Computed values

bare, unpassivated ($\bar{1}$11) surface of the monoclinic polymorph of HfO$_{2}$, Sn atom (bonded to 4 N, and to 2 O of the surface) of intact adsorbed Sn(NMe2)4, adsorption density 0.76 nm⁻² by HSE06 ΔSCF on r²SCAN+rVV10 geometries (remark: its lab check passed, but had no case like this; its calibration, in a metal, may not carry over) => binding energy E$_{b}$ of the tin 3d5/2 level with respect to the vacuum level of the surface without adsorbates (calibrated to one measured line) 491.20 eV